Computed values

r2SCAN+U run on Sc3GaO6 in Ia-3 finished: incompressibility = 186 GPa
Meep, on r2SCAN run on Sr2Rh3Sb in R-3m finished: photomask dense-line image contrast = 96.7 %, reticle-induced offset in best focus between two pitches = 8.0 nm